DFT results

crystal	case	method	remark	result
the reaction CH3CO* → CH3* + CO* on Mo(321)	-	optB88-vdW//rev-vdW-DF2	not checked against measurements	ΔE_rxn (species adsorbed separately) -0.37 eV
bare W(110) surface	reaction [C4H10O3P]H* + Hf(NMe2)4 → [C4H10O3P]Hf(NMe2)3* + HNMe2 (Hf(NMe2)4 = tetrakis(dimethylamido)hafnium) at a full inhibitor layer of butylphosphonic acid (bound by BuPO3H2 → PC4H10O3* + ½ H2; 5.4 per nm²), less one molecule per cell,, 1.48 nm² supercell	r2SCAN+rVV10	not checked against measurements; a chelated product may be lower; a product has no bond to the surface, and might desorb; other bonds change too; the reference layer relaxed to a lower form	overall reaction energy, separated reactants to separated products -1.33 eV
pristine NiSi(010) in the Pnma setting, where b is the smallest lattice parameter	reaction RuO4 → RuO3* + O*, 1.13 nm² supercell	RPBE//r2SCAN+rVV10	not checked against measurements; a structure isn't fully relaxed; other bonds change too; the slab has a lower form	adsorbed-product state energy with respect to the isolated reactants (with annealing of the surface) -6.53 eV
elementary step RuO(C2H5)F3* + H* → RuOF3* + C2H6* on Ru(0001)	-	rev-vdW-DF2	this method puts whole depositions too far uphill	ΔE_rxn (species adsorbed separately) 0.16 eV
a-Al2O3 with a surface OH coverage of 7.2 per nm²	reaction [C6H6N]* + MoOF4 → F* + [C6H6N]MoOF3 at a full inhibitor layer of aniline (bound by aniline + OH* → C6H6N* + H2O; 4.5 per nm²), less one molecule per cell,, 1.11 nm² supercell	r2SCAN+rVV10	not checked against measurements; one patch of a glass that a learned potential made; the slab has a lower form	overall reaction energy, separated reactants to separated products -0.20 eV
α-cristobalite SiO2(101) with 4.9 OCH3 per nm²	reaction aniline → C6H6N(CH3)* + H* (in which the surface's O-C bond parts, with what it took from the surface in brackets), 1.63 nm² cell	r2SCAN+rVV10	not checked against measurements; a product has no bond to the surface, and might desorb	adsorbed-product state energy with respect to the isolated reactants -1.08 eV
reaction Al(N(CH3)2)(Cp)* → Al(Cp)* + N(CH3)2* on Al-terminated γ-TiAl(110)	-	rev-vdW-DF2	this method puts whole depositions too far uphill	ΔE_rxn (species adsorbed separately) 0.28 eV
the reaction SiH3SiH2SiH2* → SiH2SiH2* + SiH3* on Co/Si-terminated CoSi(100)	-	RPBE//rev-vdW-DF2	not checked against measurements; an adsorbate has partly split	ΔE_rxn (species adsorbed separately) 0.11 eV
dehydrogenation of NH3* to NH2* by adsorbed N,N'-dimethylacetamidinate to form the adsorbed amidine on Cu(111)	HMe-amd: N,N'-dimethylacetamidine, Me-amd: N,N'-dimethylacetamidinate	RPBE//rev-vdW-DF2	not checked against measurements	ΔE_rxn (species adsorbed separately) 0.45 eV
glassy Si2N2O	reaction Si-O + HF → Si-F + H-O of one molecule with one Si-O bond, site selected as typical, Si–O distance 1.64 Å, first shell of 1 O and 3 N for the attacked Si and 2 Si for the leaving O, Si–O–Si = 114°	PBE0-D3(BJ) on r2SCAN+rVV10 geometries	the same calculation in r2SCAN+rVV10 missed its lab check on reaction energies; a learned potential made the glass; the attacked bond doesn't fully break	ΔE_rxn (vs. free molecule + empty glass, negative = favourable) 1.33 eV
Si(100)-(2×1):H with one H per dimer atom	reaction Si-H* + Mo(NMe2)4 → Si-NMe2* + MoH(NMe2)3 (Mo(NMe2)4 = tetrakis(dimethylamido)molybdenum), 1.18 nm² supercell	ωB97M-V//r2SCAN+rVV10	not checked against measurements	overall reaction energy, separated reactants to separated products 0.27 eV
surface reaction MoO(ads) → Mo(ads) + O(ads) on Si-terminated Mo5Si3(110)	-	RPBE//rev-vdW-DF2	this method puts whole depositions too far uphill	ΔE_rxn (species adsorbed separately) 0.49 eV
splitting of chemisorbed CH3C(CH2)CH3 into adsorbed CH3C(CH2)CH2 and a hydrogen adatom on Si-terminated MoSi2(112) with the tetragonal structure	-	r2SCAN+rVV10//rev-vdW-DF2	not checked against measurements	ΔE_rxn (species adsorbed separately) -0.24 eV
carbon-depositing step CH3C(C)O* → CH3CO* + C* on the (111) face of nickel	-	RPBE//rev-vdW-DF2	not checked against measurements	ΔE_rxn (species adsorbed separately) 0.75 eV
surface reaction TaBr(ads) → Ta(ads) + Br(ads) on Si-terminated TaSi2(10-12)	-	RPBE//rev-vdW-DF2	this method puts whole depositions too far uphill	ΔE_rxn (species adsorbed separately) 1.39 eV
bond scission of adsorbed CH3CH that gives CH2CH* and H* on rhodium (111)	-	RPBE//rev-vdW-DF2	not checked against measurements	ΔE_rxn (species adsorbed separately) 0.12 eV